- SnCe<sub>2</sub>S<sub>5</sub> (Pbam): r2SCAN meta-GGA density of electronic states at ε<sub>F</sub> 0.19 per eV per atom
- Co<sub>2</sub>LiCs<sub>3</sub>Br<sub>8</sub> (P-3m1): r²SCAN+U+rVV10 shifted to the HSE06 gap long-wavelength refractive index 1.74, clamped-ion dielectric permittivity ε(∞) 3.03, n(589 nm) 1.77, long-wavelength Δn 0.026, double refraction for 589 nm light 0.028, constringence 31
- BaPt2Ga5 (Immm): r2SCAN meta-GGA main component V<sub>zz</sub> of the EFG tensor at Ba 10.3 ×10²¹ V/m², asymmetry parameter η of the Ba EFG tensor 0.28, modulus of the barium nuclear quadrupole coupling e²Qq/h 58.9 MHz, Ba NQR frequency ν<sub>NQR</sub> (highest line) 29.9 MHz
- CaSr<sub>2</sub>Cs<sub>3</sub>Br<sub>9</sub> (P-3m1): r²SCAN+rVV10 main component V<sub>zz</sub> of the EFG tensor at Sr -0.109 ×10²¹ V/m², asymmetry parameter η of the Sr EFG tensor 0.00, modulus of the strontium nuclear quadrupole coupling e²Qq/h 0.806 MHz, Sr NQR frequency ν<sub>NQR</sub> (highest line) 0.134 MHz, main component V<sub>zz</sub> of the EFG tensor at Ca 0.07 ×10²¹ V/m², asymmetry parameter η of the Ca EFG tensor 0.00
- Pt<sub>6</sub>IrRh (P4/mmm): r2SCAN meta-GGA density of electronic states at ε<sub>F</sub> 1.60 per eV per atom
- V<sub>2</sub>PaCsO<sub>7</sub> (P4/mmm): r²SCAN shifted to the HSE06 gap calculated absorption onset relative to the band gap 0.28 eV, direct optical absorption onset E<sub>onset</sub> at 10 μm⁻¹ 2.65 eV, direct absorption coefficient at 589 nm 0.00 per μm, theoretical maximum power conversion efficiency of a 0.5 μm thick solar cell from direct absorption 11.6 %
- AgH<sub>4</sub>Te (C2/m): r²SCAN+rVV10 shifted to the HSE06 gap calculated absorption onset relative to the band gap 0.45 eV, direct optical absorption onset E<sub>onset</sub> at 10 μm⁻¹ 3.23 eV, direct absorption coefficient at 589 nm 7.2 per μm, theoretical maximum power conversion efficiency of a 0.5 μm thick solar cell from direct absorption 14.3 %
- La12Co6Sb (Im-3): r2SCAN meta-GGA average QTAIM atomic volume of La 28.2 Å^3, average QTAIM atomic volume of Co 22.7 Å^3, average QTAIM atomic volume of Sb 48.8 Å^3
- MnCr<sub>2</sub>GeN (I4/mcm): r2SCAN meta-GGA ρλ product along the least favorable axis 15.4 ×10⁻¹⁶ Ω m², transport spin polarization 8 %
- CrGd<sub>6</sub>Si<sub>2</sub>S<sub>14</sub> (P1), 155Gd Mössbauer spectrum: r2SCAN meta-GGA site-averaged isomer shift δ<sub>IS</sub> (rel. to SmPd<sub>3</sub> source) 0.61 mm/s
- ZnBa<sub>2</sub>AsP (Pmmn): r²SCAN+rVV10 electron effective mass 0.45 m0
- Hf2Ti4C3P3 (C2/c): r2SCAN meta-GGA mean energy of the filled phosphorus 3p states measured from the Fermi level -3.36 eV
- In2Se (I41/amd): r²SCAN+rVV10 reflectivity for light of wavelength 450 nm 56 %, reflectivity for light of wavelength 550 nm 50 %, reflectivity for light of wavelength 633 nm 53 %, reflectivity for light of wavelength 650 nm 53 %
- V<sub>2</sub>FeAgO<sub>7</sub> (P-1): r²SCAN+U Neel temperature 6.5 K, magnetic transition temperature from mean-field theory (MFT) 15 K, paramagnetic Curie–Weiss temperature -15 K, magnon bandwidth 1.6 meV, fastest spin-wave speed 0.88 km/s
- ScTl<sub>3</sub>Sb<sub>2</sub>Se<sub>6</sub> (C2/m): r²SCAN+rVV10 average QTAIM atomic volume of Tl 29.9 Å^3, average QTAIM atomic volume of Sc 11.2 Å^3, average QTAIM atomic volume of Sb 21.9 Å^3, average QTAIM atomic volume of Se 30.7 Å^3
- FeC<sub>6</sub>O<sub>3</sub>SCl<sub>2</sub> (P-1): r²SCAN+rVV10 magnetic moment 0.00 μ_B/atom